Simulation summary

titanium trialuminide (space group I4/mmm), D0₂₂, uniaxial tension along [001], other stresses relaxed by DFT-r2SCAN (remark: past the first instability in r2SCAN) → minimum eigenvalue of the acoustic tensor at 22.5% tensile strain -3.0 GPa
beryllium telluride (space group F-43m), pure shear stress on the (111) plane in the [1-10] direction by DFT-r2SCAN → minimum eigenvalue of the acoustic tensor at 35% shear strain 4.0 GPa
Ti2AlC (space group P6_3/mmc), MAX phase, [1-100] shear in the (0001) plane with the other five stress components relaxed by DFT-r2SCAN → minimum eigenvalue of the acoustic tensor at 10.5% shear strain 29.5 GPa
BeSe (space group F-43m), in tension along [100], other stresses relaxed by DFT-r2SCAN → minimum eigenvalue of the acoustic tensor at 27.5% tensile strain 7.1 GPa
cobalt disilicide (space group Fm-3m), fluorite-type structure, at 2 GPa hydrostatic tension, shear on (001) along [110] with other stresses relaxed, stress and strain relative to the dilated state by DFT-r2SCAN (remark: the structure may change to another form before the highest stress; past the first instability in r2SCAN) → minimum eigenvalue of the acoustic tensor at 14.9% shear strain -10.9 GPa, minimum eigenvalue of the acoustic tensor at 21% shear strain -6.5 GPa, minimum eigenvalue of the acoustic tensor at 35% shear strain -37.5 GPa
aluminum arsenide (space group F-43m), compressive loading in the [111] direction, uniaxial stress state by DFT-r2SCAN → lowest elastic wave modulus when strained 12% in compression 22.4 GPa, lowest elastic wave modulus when strained 18% in compression 12.7 GPa
gallium(III) oxide (space group C2/m), β-Ga2O3 structure, b < c < a, β = 104°, uniaxial strain perpendicular to (010), in-plane lattice parameters fixed by DFT-r2SCAN (remark: past the first instability in r2SCAN) → minimum eigenvalue of the acoustic tensor at 9% tensile strain -113.5 GPa, minimum eigenvalue of the acoustic tensor at 12% tensile strain -1353.7 GPa, minimum eigenvalue of the acoustic tensor at 18% tensile strain -138.0 GPa
nickel (space group Fm-3m), stretched along [100], otherwise unconstrained by DFT-PBEsol (remark: past the first instability in PBEsol) → minimum eigenvalue of the acoustic tensor at 15% tensile strain -0.6 GPa, minimum eigenvalue of the acoustic tensor at 17.5% tensile strain -6.6 GPa, minimum eigenvalue of the acoustic tensor at 20% tensile strain -11.5 GPa, minimum eigenvalue of the acoustic tensor at 30% tensile strain -23.9 GPa
cobalt aluminide (space group Pm-3m), pure shear stress on the (123) plane in the [-1-11] direction by DFT-r2SCAN → minimum eigenvalue of the acoustic tensor at 21% shear strain 20.6 GPa
NiAl (space group Pm-3m), under a constant hydrostatic pressure of 8 GPa, in tension along [100], other stresses relaxed, stress and strain counted from the hydrostatic state by DFT-r2SCAN (remark: past the first instability in r2SCAN) → minimum eigenvalue of the acoustic tensor at 37.5% tensile strain -1.3 GPa
TiAl (space group P4/mmm), L10 structure, in tension along [100], other stresses relaxed by DFT-r2SCAN (remark: run without spin, though a magnetic state lies lower at the highest stress; past the first instability in r2SCAN) → minimum eigenvalue of the acoustic tensor at 15% tensile strain 10.8 GPa
niobium metal (space group Im-3m), pure shear stress on the (110) plane in the [001] direction by DFT-r2SCAN (remark: the structure may change to another form before the highest stress) → minimum eigenvalue of the acoustic tensor at 21% shear strain 39.6 GPa, minimum eigenvalue of the acoustic tensor at 31.5% shear strain 12.9 GPa
tantalum mononitride (space group P-6m2), WC-type crystal, [2-1-13] tensile test, cell otherwise free to relax by DFT-r2SCAN (remark: past the first instability in r2SCAN) → minimum eigenvalue of the acoustic tensor at 15% tensile strain -91.2 GPa
scandium trialuminide (space group Pm-3m), AuCu₃-type structure, shear strain on (111) in [-1-12], with all other stresses allowed to relax by DFT-r2SCAN → minimum eigenvalue of the acoustic tensor at 17.5% shear strain 29.3 GPa
LiF (space group Fm-3m), in tension along [111], other stresses relaxed by DFT-r2SCAN → minimum eigenvalue of the acoustic tensor at 15% tensile strain 3.7 GPa
nickel monosilicide (space group Pnma), MnP-type (b shortest, c longest axis), in volumetric tension by DFT-r2SCAN (remark: past the first instability in r2SCAN) → effective elastic constant of the slowest sound wave at a mean linear strain of 8% -2.2 GPa, effective elastic constant of the slowest sound wave at a mean linear strain of 10% -136.1 GPa
indium(III) arsenide (space group F-43m), relaxed [100] tensile loading at a fixed hydrostatic pressure of 8 GPa, with the pressurized crystal as the stress and strain reference by DFT-r2SCAN (remark: past the first instability in r2SCAN) → minimum eigenvalue of the acoustic tensor at 20% tensile strain -2.0 GPa, minimum eigenvalue of the acoustic tensor at 22.5% tensile strain -3.4 GPa, minimum eigenvalue of the acoustic tensor at 25% tensile strain -4.6 GPa, minimum eigenvalue of the acoustic tensor at 27.5% tensile strain -5.4 GPa
platinum dialuminide (space group Fm-3m), cubic fluorite phase, [221] tensile loading, zero lateral and shear stresses by DFT-r2SCAN → minimum eigenvalue of the acoustic tensor at 10% tensile strain 3.9 GPa